crystal; symmetry; system; theory; remark; result
Cd2SSe; No. 115; P-for-Se substitution, substitution level 1/8; RS-DDH; -; calculated HOMO-LUMO gap 0.000 eV
MoO4Zn; No. 13; P-for-O substitution (3-fold site), substitution level 1/32; HSE06; -; calculated HOMO-LUMO gap 0.000 eV
wurtzite CSi; -; Rh-for-Si substitution, substitution level 1/36; r2SCAN+D3(BJ)-ATM; -; calculated HOMO-LUMO gap 0.000 eV
SZn; No. 8; Si-for-S substitution (site 4 of 5), substitution level 1/20; r2SCAN+D3(BJ)-ATM; -; calculated HOMO-LUMO gap 0.000 eV
HgS; No. 136; -; vdW-DF-C09; -; calculated HOMO-LUMO gap 0.000 eV
FSbSrZn; No. 129; neutral F vacancy, 32-atom simulation cell; HISS; doubtful: the moment doesn't fit the electron count, so bands are partly filled on this k-mesh; "calculated HOMO-LUMO gap 0.000 eV; total spin moment per cell 0.750 Bohr magnetons; maximum site-projected spin moment 0.023 Bohr magnetons"
NbNi3Se4; No. 215; -; r2SCAN+rVV10; -; calculated HOMO-LUMO gap 0.000 eV
Mo3S6Se2V; No. 187; neutral H in an interstitial position, 36-atom simulation cell; HSE06; -; calculated HOMO-LUMO gap 0.000 eV
As6Ga6InSb; No. 8; neutral As-on-Ga antisite (site 6 of 6), 42-atom simulation cell; LDA; -; calculated HOMO-LUMO gap 0.000 eV
Fe4P12Th; No. 204; neutral Th-on-Fe antisite, 34-atom simulation cell; TM; -; calculated HOMO-LUMO gap 0.025 eV
TaIrO4; C2/m; neutral Ir-on-Ta antisite, 48-atom cell; DD-PBE0; -; "calculated HOMO-LUMO gap 0.643 eV; total spin moment per cell 2 Bohr magnetons; maximum site-projected spin moment 0.439 Bohr magnetons"
NbO5Ta; No. 9; neutral O vacancy (site 5 of 5), 28-atom simulation cell; r²SCAN; -; calculated HOMO-LUMO gap 0.419 eV
AgCuHgSnTe4; No. 82; neutral Sn vacancy, 32-atom simulation cell; r²SCAN; doubtful: the moment doesn't fit the electron count, so bands are partly filled on this k-mesh; calculated HOMO-LUMO gap 0.000 eV
In2S2Se; -; Sb-for-Se substitution in a sheet, doped with 25% antimony; MS0; doubtful: the moment doesn't fit the electron count, so bands are partly filled on this k-mesh; calculated HOMO-LUMO gap 0.000 eV
CrBO4; I-4; neutral B interstitial, 30-atom cell; r²SCAN; -; calculated HOMO-LUMO gap 0.161 eV
Al7As3P2Sb2; No. 160; neutral P vacancy (site 2 of 2), 56-atom simulation cell; DSH; doubtful; "calculated HOMO-LUMO gap 0.000 eV; total spin moment per cell 0.500 Bohr magnetons; maximum site-projected spin moment 0.045 Bohr magnetons"
Ge8RuSi7; No. 8; closely spaced dopants; PBEsol; -; calculated HOMO-LUMO gap 0.000 eV
OS2Y2; No. 14; P-for-S substitution (5-fold site), substitution level 1/16; DD-r2SCANH; -; "calculated HOMO-LUMO gap 2.073 eV; total spin moment per cell 1 Bohr magnetons; maximum site-projected spin moment 0.314 Bohr magnetons"
CaWO4; I41/a; Mn substituting for W, 25% Mn; AM05; -; calculated HOMO-LUMO gap 0.000 eV
Cl6Hg3Se2Zr; No. 14; neutral Hg vacancy (site 1 of 2), 24-atom simulation cell; r2SCAN50; -; "calculated HOMO-LUMO gap 4.846 eV; total spin moment per cell 2 Bohr magnetons; maximum site-projected spin moment 0.669 Bohr magnetons"
M'-LuO4Ta; -; Te-for-Lu substitution, substitution level 1/4; DD-r2SCANH; doubtful: the k-mesh, or the interpolation on it, may be too coarse; calculated HOMO-LUMO gap 0.000 eV
Ge8Se7Sn; No. 1; dopants far apart; rVV10; -; calculated HOMO-LUMO gap 0.000 eV
Cu2HgSnTe4; No. 121; W-for-Cu substitution, substitution level 1/8; HSE06; -; calculated HOMO-LUMO gap 0.000 eV
As4MgSn2Zn; No. 82; In-for-Sn substitution (site 1 of 2), substitution level 1/10; HSE06; -; calculated HOMO-LUMO gap 0.000 eV
In6N5As; P31m; -; MGGAC; -; calculated HOMO-LUMO gap 0.152 eV
Ge7Si4Sn5; No. 156; Sb-for-Sn substitution (next to 3 Si and 1 Sn), substitution level 1/15; PBEsol; -; calculated HOMO-LUMO gap 0.000 eV
In2PAs; Pmm2; neutral In vacancy (site 3 of 5), 32-atom cell; r2SCAN0; doubtful: the moment doesn't fit the electron count, so bands are partly filled on this k-mesh; "calculated HOMO-LUMO gap 0.000 eV; total spin moment per cell 1.5 Bohr magnetons; maximum site-projected spin moment 0.368 Bohr magnetons"
GaInPSb; No. 24; As-for-P substitution, substitution level 1/8; PBEsol; -; calculated HOMO-LUMO gap 0.178 eV
CdO2Zn; No. 122; Ga-for-Zn substitution, substitution level 1/8; PBEsol; -; calculated HOMO-LUMO gap 0.000 eV
CdHg6Te7; No. 8; Se-for-Te substitution (site 6 of 7), substitution level 1/21; HSEsol; -; calculated HOMO-LUMO gap 0.070 eV
CrRbSe4Sn; No. 6; neutral Se vacancy (site 3 of 4), 28-atom simulation cell; PBEsol; -; "calculated HOMO-LUMO gap 0.141 eV; calculated largest energy gap near the Fermi level 0.281 eV"
PtN2; Pa-3; Be substituting for N, 1 in 16; MS-PBEl; -; calculated HOMO-LUMO gap 0.000 eV